Computed values

a-InGaZnO4 (cooling rate 270 K/ps), Zn atom (bonded to 4 O; 2.68 Å from the defect) at interstitial H (charge +1; as a hydroxyl; nearest metals Zn at 2.2 Å, Ga at 2.4 Å, Zn at 2.6 Å, Zn at 2.7 Å and In at 2.7 Å); r2SCAN meta-GGA (remark: not checked against measurements; a learned potential made the glass; without the cell's charged background, about 0.2 eV higher per unit of positive charge; with the core hole its sign may differ); initial-state zinc 1s core-electron binding energy minus its mean value in the film without defects: 0.16 eV; initial-state contribution to the Zn 1s binding energy shift, referenced to the same atom with no defect present: 0.10 eV